Computed values

Crystal; Space group; System; Functional; Remark; Result
Ru4NiPdAl4; Amm2; -1.5% uniaxial strain along [001]; PBEsol; -; "lattice constant a 4.190 Å; lattice constant b 4.191 Å; lattice constant c 14.94 Å; density 8.575 g/cm³; mean distance to the nearest neighbour 2.542 Å; shortest distance from Al to its first shell of neighbours 2.519 Å"
Mn₅FeAl₃; Fmm2; -; PBEsol; -; "longitudinal speed of sound in a polycrystal 7.749 km/s; transverse speed of sound in a polycrystal 4.504 km/s; elastic Debye temperature 666.0 K"
Ta2Al; Fmmm; -; r²SCAN; -; "density of states within about 0.2 eV of the Fermi level 0.621 states/eV per atom; mean Fermi velocity 4.743 10⁵ m/s; Drude plasma energy (mean over directions) 5.452 eV; resistivity times mean free path, ρλ (mean over directions) 10.10 10⁻¹⁶ Ω m²"
Cs₂MgTiTe₄; I4̄2m; -; TPSS; -; volume 39.3 Å³ per atom
KCaCoH₆; F4̄3m; -; LDA; -; mean electron mass 0.75 electron masses
Sc₃Ag₂Zn; P4/mmm; in the Sc₃Ni₂Zn lattice; MS-PBEl; -; density of states within about 0.2 eV of the Fermi level 0.664 states/eV per atom
ordered AlP₀.₅Sb₀.₅; Pmc2₁; -; LDA; -; volume 24.2 Å³ per atom
K₂CaH₃F; Immm; -; HSE06; -; volume 19.6 Å³ per atom
Ba₄SiGeS₄Se₄; Pm; uniaxially strained by -0.75% along [010]; HSE06; -; calculated band gap 3.16 eV
CaIn₂PbI₃Br₃; P1; -; r²SCAN; -; mean distance from I to its 4 nearest neighbours 3.336 Å
NiAuIn; Imma; uniaxially strained by +2% along [010]; PBEsol; -; volume 18.1 Å³ per atom
Ti₃Mo₂Si₂C₇; R3m; -1.5% equibiaxial strain in (0001); r²SCAN+rVV10; -; volume 11.9 Å³ per atom
BaIn₂Te₃Se; C2; -; HSE06; -; volume 36.9 Å³ per atom
NdIrSi₃; I4mm; -; PBEsol+U; -; net moment 0.61 μB per atom
Au₄PdIn; C2/m; -; HSE06; -; volume 17.6 Å³ per atom
beta-titanium tribromide; -; -; MS-PBEl; doubtful: the k-mesh, or the interpolation on it, may be too coarse; "density of states within about 0.2 eV of the Fermi level 0.523 states/eV per atom; spin polarisation near the Fermi level 46.22 %; largest spin moment on one atom 0.145 μB"
RbNa₂AgO₂; Pnnm; -; PBEsol; -; "lowest optical phonon at the zone centre (negative if imaginary) 42.92 cm⁻¹; mean electronic relative permittivity 3.706; long-wavelength refractive index (mean over directions) 1.925"
Cu₂In; Cmcm; -; PBEsol; -; volume 14.7 Å³ per atom
ordered Sr₀.₂₅Ca₀.₇₅Te; Cmmm; -; r²SCAN+D3(BJ)-ATM; -; static permittivity 11.1
K₂SrSnS₄; I4̄2m; -4.5% equibiaxial strain in (001); HLE16; -; "mean electronic relative permittivity 3.879; long-wavelength refractive index (mean over directions) 1.970; birefringence (extraordinary less ordinary index) 0.097"
cesium tetrafluoroaluminate; P4/mmm; -; r²SCAN; -; "lattice constant a 3.720 Å; lattice constant c 6.493 Å; density 4.358 g/cm³; mean distance to the nearest neighbour 2.002 Å; mean distance from Al to its 6 nearest neighbours 1.825 Å"
CuAlSTe; Cc; -; LDA; -; energy of formation -0.54 eV per atom
NiIn2; Fm-3m; -; PBEsol; without LO-TO splitting; top optical phonon 182 cm⁻¹
Sn₃Se₄Te₂; P3̄m1; +1.6% uniaxial deformation along [112̄0], cell otherwise fixed; HSE06+D3(BJ); -; "energy relative to the unstrained cell 1.832 meV/atom; uniaxial stress, positive in tension 1.506 GPa"
ZnIn₃AsS₄; P1; -; PBEsol; -; energy of formation -0.53 eV per atom
WCu₅; R32; -; vdW-DF-cx; -; largest spin moment on one atom 0.000 μB
Cd₃Hg₂STe₄; R3m; -; TASK; -; calculated smallest direct gap 0.707 eV
ordered GeS₀.₂Se₀.₈; C2/m; -; PBEsol; -; bulk modulus 67 GPa
BeMgCd₂Te₄; P4̄2m; -; DD-r²SCANH; -; calculated band gap 2.73 eV
Ca₂AsPS₆; R3; +0.5% equibiaxial strain in (0001); HSE06+D3; -; "calculated smallest direct gap 3.549 eV; energy relative to the unstrained cell 0.215 meV/atom; mean in-plane stress, positive in tension 0.375 GPa"
AgAuCuVTe4; P222; -; LDA; -; energy of formation -0.15 eV per atom
BaO₄; P2/m; -; r²SCAN+D3(BJ); without LO-TO splitting; top optical phonon 1213 cm⁻¹